Simulation summary

* 3R-MoS2, substitutional potassium on the molybdenum site (K(Mo)): r²SCAN+rVV10 potassium Bader net charge at a total defect charge of 0 0.68 e, potassium Bader net charge at a total defect charge of -2 0.64 e, potassium Bader net charge at a total defect charge of -3 0.62 e
* bare Si(001)-2×1, band of the rock of CH3 bonded to Ge (mixed with the scissor of GeH2 bonded to C and Si; the higher in wavenumber of 2 such; one mode per cell) at the reacting site after the step GeH3CH3(g) → GeH2CH3* + H* (at the two atoms of one dimer (bare Si and bare Si)), 2.4 nm² cell: DFT-PBEsol (remark: the product may have lower forms) vibrational frequency in the harmonic approximation 839 cm^-1
* bond scission in a free AsCl2(NiPr2) molecule to form AsCl2 and NiPr2: r²SCAN-D4//ωB97X-D3(BJ) (remark: not checked against measurements) 0 K bond dissociation energy 2.29 eV
* glassy Nb2O5, reaction Nb-O + NH3 → Nb-NH2 + H-O of one molecule with one Nb-O bond, at one 2 Å bond picked as typical, with the attacked Nb bonded to 6 O, and the leaving O to 2 Nb at an angle of 148° to the bond: PBE0-D3(BJ) on r²SCAN+rVV10 geometries (remark: barely checked against measurements; a learned potential made the glass; other bonds change too; probably about 0.2 eV too low, to judge by coupled cluster on molecules; the search is unsure in glasses with a metal; includes the molecule's move from another atom, where it may react more easily; the attacked bond doesn't fully break) energy barrier relative to the most stable pre-reaction complex at the bond 2.47 eV
* phosphorus vacancy near the heterointerface of pseudomorphic In0.5Ga0.5P grown on GaAs(001), 0.7 Å into the In0.5Ga0.5P from interface 1, at a site bonded to 3 Ga + 1 In: DFT-HSE06 (remark: one site in one model; one charge is only metastable; this method missed its lab check) (+3/+1) charge transition level above the VBM of In0.5Ga0.5P 0.06 eV, E_C − E_t (+3/+1, In0.5Ga0.5P) 1.70 eV, (+2/+1) charge transition level above the VBM of GaAs -0.48 eV, E_C − E_t (+2/+1, GaAs) 1.73 eV, (+2/+1) charge transition level above the VBM of In0.5Ga0.5P -0.13 eV, E_C − E_t (+2/+1, In0.5Ga0.5P) 1.89 eV
* amorphous gallium zinc oxide with an atomic Ga:Zn ratio of 1:5, O vacancy holding one H (charge 0; as H on metal; the missing O was bonded to 5 Zn; nearest metals Zn at 2.0 Å, Zn at 2.2 Å, Zn at 2.2 Å, Zn at 2.4 Å and Zn at 2.5 Å): LAK on r²SCAN geometries (remark: not checked against measurements; a learned potential made the glass; it may ionize in a larger cell; this form is never the stable one in HSE06) root-mean-square width of the entire electron spin resonance spectrum arising from indium, gallium and hydrogen hyperfine interactions 2.4 mT, square root of the second central moment of the full EPR spectrum due to In, Ga and H hyperfine interactions without the nucleus contributing most 1.9 mT, spin delocalization (participation ratio, fraction of the ~150-atom cell) 0.065
* dissociation of adsorbed Co(CH2CHCH2)(CO)3 into adsorbed Co(CO)3 and CH2CHCH2 on Si-terminated CoSi2(111) with 6.1 preadsorbed Co atoms per nm², 1.49 nm² cell: harmonic transition-state theory on r²SCAN+rVV10//rev-vdW-DF2 (remark: the same calculation in rev-vdW-DF2 missed its lab check on clean surfaces' barriers; a bond is so stretched that an adsorbate may be little more than its pieces; may include the slab's own magnetism; the barrier may be far too high, as the path may not begin at the reactant's lowest pose; a lower path, on which other bonds change too, may exist; only an estimate, as no saddle converged; may be too fast, as any rise to the separated fragments isn't counted) log10 of the forward rate coefficient in s⁻¹ at 200 °C -1.7, log10 of the forward rate coefficient in s⁻¹ at 300 °C 0.7, log10 of the forward rate coefficient in s⁻¹ at 400 °C 2.4
* (0001) surface of AlN with three fluorine atoms for every four outermost aluminum atoms, N atom (bonded to 2 H and C, and to Al of the surface; donating 2 H bonds to F) of intact adsorbed aniline, coverage 1.00 per nm²: r²SCAN ΔSCF on r²SCAN+rVV10 geometries (remark: not checked against measurements; the slab has an unscreened polarization field; a bond of the surface opens) ΔE_B(N 1s) relative to N bound to 2 H and C in aniline vapor 1.71 eV, initial-state part of the N 1s shift (relative to N bonded to 2 H and C in gaseous aniline) 3.09 eV, final-state (screening) part of the N 1s shift (relative to N bonded to 2 H and C in gaseous aniline) -1.38 eV
* unpassivated β-Ga2O3(010), reaction H2 → H* + H* (dissociative adsorption), 1.37 nm² cell: rev-vdW-DF2//r²SCAN+rVV10 (remark: r2SCAN+rVV10 missed its lab check on barriers) E_a (relative to the adsorbed state) 0.06 eV, E_TS − E(separated reactants) -0.12 eV
* amorphous Ga-Zn oxide (Ga:Zn = 1:1), Ga atom (neighbours O at 1.87, 1.89, 1.92, 1.95 and 2.19 Å; nearest metal Zn at 2.85 Å; 4.44 Å from the defect) at an O vacancy holding one H (charge 0; as H on metal; the missing O was bonded to 2 Ga and 1 Zn; nearest metals Ga at 1.8 Å, Ga at 1.8 Å, Ga at 3.5 Å, Zn at 3.6 Å and Zn at 3.6 Å): LAK on r²SCAN geometries (remark: not checked against measurements; a learned potential made the glass; the isotropic part lacks core polarization; this form is never the stable one in HSE06) ⁶⁹Ga Fermi-contact hyperfine constant 41.7 MHz, gallium-69 principal hyperfine value of least magnitude 40.6 MHz, ⁶⁹Ga hyperfine tensor eigenvalue of second-largest magnitude 40.9 MHz, ⁶⁹Ga HFC tensor principal value of greatest magnitude 43.5 MHz
* hexagonal La2O3, fluorine–vacancy defect pair (F(O)–V(O)), charge -1, spin 1, on the O site with 6 La at a mean 2.73 Å and the O site with 4 La at a mean 2.39 Å, about Cs symmetry, nucleus: La with 6 O at 2.31 to 2.75 Å and 1 F at 2.93 Å, 3.71 Å from the atom with the most spin: DFT-HSE06 (remark: hardly checked against measurements for such a metal; the orbital term is left out, and may be large; the isotropic part lacks core polarization) isotropic part of the ¹³⁹La hyperfine tensor 95.6 MHz, ¹³⁹La dipolar hyperfine term A_dip (A∥ = A_iso + 2A_dip) 10.3 MHz
* the gas-phase oxidative addition Ru(CO)4 + HF → RuHF(CO)4: transition-state theory with Eckart tunneling on ωB97M-V//ωB97X-D3(BJ) (remark: this method missed its lab check on rates; may be far slower at low pressure) log10 rate constant (cm3 molecule-1 s-1, 100 °C, high-P limit) -20.9, log10 rate constant (cm3 molecule-1 s-1, 200 °C, high-P limit) -19.3, log10 rate constant (cm3 molecule-1 s-1, 300 °C, high-P limit) -18.2, log10 rate constant (cm3 molecule-1 s-1, 400 °C, high-P limit) -17.4
* N vacancy near the amorphous Al2O3/amorphous Si3N4 interface, 3.1 Å into the amorphous Si3N4 from interface 2, at a site bonded to 3 Si: HISS (remark: one site in one model; a metastable level in HSE06; the glass itself may hold the carrier; the carrier is trapped on other atoms nearby; not converged with the cell's size; the same calculation in HSE06 missed its lab check) E(+2/+1) − E_V, with E_V of amorphous Si3N4 0.30 eV
* K/Ta co-substituted Sr5Ti4O13 (Ruddlesden-Popper phase, 2 K replacing Sr and 2 Ta replacing Ti in 2 f.u.), lowest arrangement found, stress-free, space group C2, the ideal Ruddlesden-Popper cell's axes a ≤ b, single domain at 0 K and fixed strain: DFT (LDA) (remark: the same calculation in r2SCAN+rVV10 missed its lab check; the cell is polar, so this may be a frozen ferroelectric's response) secant permittivity along b between ±1 MV/cm 111, change in polarization along b on applying 1 MV/cm 9.75 μC/cm2, stored energy density U under an electric field of 1 MV/cm along b 4.25 J/cm³
* CH3O adsorbed on the Rh(111) surface precovered with 11.9 × 10^14 F atoms/cm², 1.01 nm² cell: rev-vdW-DF2 smallest bond length between O of the adsorbate and Rh of the surface 2.04 Å, intra-adsorbate C–H bond length 1.10 Å, intra-adsorbate C–O bond length 1.46 Å
* zb-GaN supercell with Ca substituted at 18.8% of the cation positions and 6.25% of the N positions emptied to compensate, stress-free, one quasi-random Ga39Ca9N45 cell: HSE06 on r²SCAN+rVV10 geometries (remark: not checked against measurements) ΔE relative to wurtzite 88.6 meV per formula unit